compound  case  functional  remark  result
rutile TiO2 supercell of 8 formula units containing 1 oxygen vacancy and 2 N substituting for O  lowest-energy atomic arrangement found, Imm2 after optimization at zero stress, referred to ideal rutile axes a ≤ b  DFT-LDA  not checked against measurements; undoped rutile TiO2 comes out much too soft; includes local shifts around the defects  mean polar displacement Δ_Ti along a 0.020 angstrom; mean Ti polar displacement ⟨ub⟩ 0.020 angstrom; average polar shift of Ti in the c direction 0.000 angstrom; ionic polarization calculated from formal charges 7.2 μC/cm2
Sn-substituted anatase TiO2 (1 Sn on Ti sites per 8 formula units)  (101) film at +2% biaxial strain, space group Cm, the ideal anatase cell's axes  DFT-LDA  not checked against measurements; includes local shifts around the defects  mean polar displacement Δ_Ti along a 0.006 angstrom; mean Ti polar displacement ⟨ub⟩ 0.000 angstrom; average polar shift of Ti in the c direction 0.003 angstrom; ionic polarization calculated from formal charges 0.9 μC/cm2
RP-phase Sr3Ti2O7 with 1 Zr_Ti per 2 f.u.  stress-free, space group C2, the ideal Ruddlesden-Popper cell's axes a ≤ b  r2SCAN+rVV10  not checked against measurements; includes local shifts around the defects  mean polar displacement Δ_Ti along a 0.000 angstrom; mean Ti polar displacement ⟨ub⟩ 0.000 angstrom; average polar shift of Ti in the c direction 0.007 angstrom
perovskite-phase CaTiO3 with 1 gallium and 1 niobium co-substituted for titanium in every 8 formula units  most favorable arrangement found, cell and ions relaxed, space group P1, referred to pseudo-cubic axes a ≤ b ≤ c  GGA-PBEsol  not checked against measurements; functionals disagree on how polar it is; includes local shifts around the defects  mean polar displacement Δ_Ti along a 0.022 angstrom; mean Ti polar displacement ⟨ub⟩ 0.018 angstrom; average polar shift of Ti in the c direction 0.028 angstrom
perovskite SrTiO3  (001) film at -2% biaxial strain, space group I4cm, pseudocubic axes a ≤ b  r2SCAN+rVV10  not checked against measurements; omits the quantum motion that keeps real SrTiO3 non-polar  mean polar displacement Δ_Ti along a 0.000 angstrom; mean Ti polar displacement ⟨ub⟩ 0.000 angstrom; average polar shift of Ti in the c direction 0.109 angstrom
Ca-doped SrTiO3 perovskite (4 Ca replacing Sr per 8 f.u.)  one quasi-random cell, (001) film clamped to the lattice of SrVO3, space group Pm, pseudocubic axes a ≤ b  r2SCAN+rVV10  not checked against measurements; the perovskite cell's tilts and polarity may come from its cation order; for one orientation of the dopants; omits the quantum motion that keeps real SrTiO3 non-polar; includes local shifts around the defects  mean polar displacement Δ_Ti along a 0.000 angstrom; mean Ti polar displacement ⟨ub⟩ 0.006 angstrom; average polar shift of Ti in the c direction 0.113 angstrom
TiO2:Ga (rutile, 2 Ga_Ti + 1 V_O in 24 f.u.)  lowest arrangement found, stress-free, space group Amm2, the ideal rutile cell's axes a ≤ b  GGA-PBEsol  not checked against measurements; its symmetry isn't settled; undoped rutile TiO2 comes out much too soft; includes local shifts around the defects  mean polar displacement Δ_Ti along a 0.014 angstrom; mean Ti polar displacement ⟨ub⟩ 0.014 angstrom; average polar shift of Ti in the c direction 0.000 angstrom; ionic polarization calculated from formal charges 0.7 μC/cm2
rutile TiO2 with 2 Sc for Ti and 1 O vacancy in 8 formula units  lowest arrangement found, (110) film clamped to the lattice of SnO2, space group Cm, the ideal rutile cell's axes a ≤ b  DFT-LDA  not checked against measurements; for one orientation of the dopants; undoped rutile TiO2 comes out much too soft; includes local shifts around the defects  mean polar displacement Δ_Ti along a 0.028 angstrom; mean Ti polar displacement ⟨ub⟩ 0.012 angstrom; average polar shift of Ti in the c direction 0.000 angstrom; ionic polarization calculated from formal charges 0.9 μC/cm2
a (001) superlattice of perovskite SrTiO3 and BaTiO3  1 and 1 cation planes in turn, stress-free, space group Cm, pseudocubic axes a ≤ b  GGA-PBEsol  not checked against measurements; omits the quantum motion that keeps real SrTiO3 non-polar  mean polar displacement Δ_Ti along a 0.080 angstrom; mean Ti polar displacement ⟨ub⟩ 0.080 angstrom; average polar shift of Ti in the c direction 0.070 angstrom
perovskite CaTiO3 with 2 Ca replaced by La and 2 Ti by Ga in a supercell of 8 formula units  single SQS cell, stress σ = 0, SG Pm, pseudocubic setting with a ≤ b ≤ c  GGA-PBEsol  not checked against measurements; the perovskite cell's tilts and polarity may come from its cation order; includes local shifts around the defects  mean polar displacement Δ_Ti along a 0.000 angstrom; mean Ti polar displacement ⟨ub⟩ 0.025 angstrom; average polar shift of Ti in the c direction 0.018 angstrom
perovskite CaTiO3 with 1 Ti replaced by Ta and 1 O by N in a supercell of 8 formula units  most favorable arrangement found, cell and ions relaxed, space group P1, referred to pseudo-cubic axes a ≤ b ≤ c  DFT-LDA  not checked against measurements; functionals disagree on how polar it is; includes local shifts around the defects  mean polar displacement Δ_Ti along a 0.018 angstrom; mean Ti polar displacement ⟨ub⟩ 0.010 angstrom; average polar shift of Ti in the c direction 0.010 angstrom
boron- and fluorine-doped TiO2 anatase (1 B in place of titanium and 1 F in place of oxygen in 8 formula units)  most stable of the configurations tested, unstressed, P1 space group, axes in the ideal anatase setting with a ≤ b  GGA-PBEsol  not checked against measurements; includes local shifts around the defects  mean polar displacement Δ_Ti along a 0.008 angstrom; mean Ti polar displacement ⟨ub⟩ 0.013 angstrom; average polar shift of Ti in the c direction 0.036 angstrom
perovskite-type SrTiO3 with 1 Mg on the Ti sublattice and 1 vacancy on the O sublattice per 8 formula units  most favorable arrangement found, cell and ions relaxed, space group P1, referred to pseudo-cubic axes a ≤ b ≤ c  GGA-PBEsol  not checked against measurements; omits the quantum motion that keeps real SrTiO3 non-polar; includes local shifts around the defects  mean polar displacement Δ_Ti along a 0.012 angstrom; mean Ti polar displacement ⟨ub⟩ 0.027 angstrom; average polar shift of Ti in the c direction 0.003 angstrom
rutile TiO2 supercell (8 formula units) with 1 B and 1 Ta substituting for Ti atoms  lowest-energy configuration found, relaxed to zero stress, space group P1, parent rutile axes with a ≤ b  DFT-LDA  not checked against measurements; undoped rutile TiO2 comes out much too soft; includes local shifts around the defects  mean polar displacement Δ_Ti along a 0.019 angstrom; mean Ti polar displacement ⟨ub⟩ 0.026 angstrom; average polar shift of Ti in the c direction 0.049 angstrom
anatase cell of 8 TiO2 units with 1 Ca and 2 Ta occupying Ti positions  most stable of the configurations tested, unstressed, P1 space group, axes in the ideal anatase setting with a ≤ b  r2SCAN+rVV10  not checked against measurements; includes local shifts around the defects  mean polar displacement Δ_Ti along a 0.010 angstrom; mean Ti polar displacement ⟨ub⟩ 0.029 angstrom; average polar shift of Ti in the c direction 0.079 angstrom
rutile TiO2 with 1 Ti replaced by Zr in a supercell of 8 formula units  epitaxial (110) film fully strained on a SnO2 substrate, P1 phase, parent rutile axes a ≤ b  GGA-PBEsol  not checked against measurements; functionals give different space groups; for one orientation of the dopants; undoped rutile TiO2 comes out much too soft; includes local shifts around the defects  mean polar displacement Δ_Ti along a 0.018 angstrom; mean Ti polar displacement ⟨ub⟩ 0.028 angstrom; average polar shift of Ti in the c direction 0.142 angstrom